DFT results

Calculations on anti-Th3P4-type Nd$_{4}$Sb$_{3}$ with r²SCAN+rVV10 yield a real part of the relative permittivity at 633 nm of 3.5 and an ε″(633 nm) of 9.7. With DFT (r2SCAN), we obtain for hexagonal CoCrGe (P6$_{3}$/mmc, #194) a real part of the relative permittivity at 633 nm of 2.2 and an ε″(633 nm) of 15. With DFT (r2SCAN), we obtain for orthorhombic SnNi$_{2}$Mg$_{2}$ (Immm, #71) a real part of the relative permittivity at 633 nm of -1.3 and an ε″(633 nm) of 14. With r²SCAN+rVV10, we obtain for orthorhombic BiSnIn$_{2}$ (Pmmn, #59) a real part of the relative permittivity at 633 nm of -30 and an ε″(633 nm) of 29. With r²SCAN+rVV10, we obtain for rhombohedral CuPdSrBa (R3m, #160) a real part of the relative permittivity at 633 nm of -1.6 and an ε″(633 nm) of 7.7. With DFT (r2SCAN), we obtain for orthorhombic RhLa$_{2}$Si (Amm2, #38) a real part of the relative permittivity at 633 nm of 1.6 and an ε″(633 nm) of 21. Calculations on tetragonal SnV$_{2}$Ti (P4$_{2}$/mmc, #131) with DFT (r2SCAN) yield a real part of the relative permittivity at 633 nm of 4.7 and an ε″(633 nm) of 23. Calculations on hexagonal Ir$_{6}$MgSi$_{4}$ (P$\bar{6}$m2, #187) with DFT (r2SCAN) yield a real part of the relative permittivity at 633 nm of 4.9 and an ε″(633 nm) of 19. Calculations on tetragonal PtNiSrSi$_{2}$ (I$\bar{4}$m2, #119) with DFT (r2SCAN) yield a real part of the relative permittivity at 633 nm of -2.1 and an ε″(633 nm) of 7.8. Calculations on tetragonal AgCuSrGe$_{2}$ (I$\bar{4}$m2, #119) with DFT (r2SCAN) yield a real part of the relative permittivity at 633 nm of 2.6 and an ε″(633 nm) of 7.5. Calculations on monoclinic Cu$_{2}$Na$_{2}$S$_{3}$ (C2/m, #12) with DFT (r2SCAN) yield a real part of the relative permittivity at 633 nm of 4.1 and an ε″(633 nm) of 3.0. With DFT (r2SCAN), we obtain for orthorhombic WSc$_{3}$C$_{3}$ (Cmcm, #63) a real part of the relative permittivity at 633 nm of 6.2 and an ε″(633 nm) of 13. Calculations on orthorhombic Rh$_{3}$MgSr$_{3}$ (Cmcm, #63) with DFT (r2SCAN) yield a real part of the relative permittivity at 633 nm of 0.92 and an ε″(633 nm) of 16. With DFT (r2SCAN), we obtain for tetragonal Zn$_{9}$Ni$_{2}$Ca (I4$_{1}$/amd, #141) a real part of the relative permittivity at 633 nm of -9.8 and an ε″(633 nm) of 21. Calculations on tetragonal GaZn$_{4}$Ba$_{2}$Si$_{3}$ (P$\bar{4}$m2, #115) with DFT (r2SCAN) yield a real part of the relative permittivity at 633 nm of 8.8 and an ε″(633 nm) of 17. With DFT (r2SCAN), we obtain for orthorhombic Au$_{2}$Pd$_{2}$Ca$_{7}$ (Imm2, #44) a real part of the relative permittivity at 633 nm of -11 and an ε″(633 nm) of 9.1. With r²SCAN+rVV10, we obtain for rhombohedral ScCaTe$_{2}$ (R$\bar{3}$m, #166) a real part of the relative permittivity at 633 nm of 3.4 and an ε″(633 nm) of 2.6. With DFT (r2SCAN), we obtain for tetragonal Sn$_{4}$Pd$_{3}$IrCa$_{2}$ (P$\bar{4}$m2, #115) a real part of the relative permittivity at 633 nm of -10 and an ε″(633 nm) of 13. Calculations on K4Ag3Br10 (I4/mmm) with r²SCAN+rVV10 yield a real part of the relative permittivity at 633 nm of 0.18 and an ε″(633 nm) of 1.3. With DFT (r2SCAN), we obtain for tetragonal Sn$_{4}$Pd$_{15}$Ta (P4/mmm, #123) a real part of the relative permittivity at 633 nm of -8.5 and an ε″(633 nm) of 35. Calculations on tetragonal Pt$_{3}$Mg$_{2}$Y (P4/mmm, #123) with DFT (r2SCAN) yield a real part of the relative permittivity at 633 nm of -11 and an ε″(633 nm) of 14. With DFT (r2SCAN), we obtain for orthorhombic GaAuSc$_{4}$O (Cmcm, #63) a real part of the relative permittivity at 633 nm of -1.1 and an ε″(633 nm) of 20. With DFT (r2SCAN), we obtain for tetragonal Ga$_{4}$Pd$_{3}$TiY$_{2}$ (P$\bar{4}$m2, #115) a real part of the relative permittivity at 633 nm of -12 and an ε″(633 nm) of 17. Calculations on monoclinic In$_{2}$Sr$_{3}$ (C2/c, #15) with DFT (r2SCAN) yield a real part of the relative permittivity at 633 nm of -5.4 and an ε″(633 nm) of 11.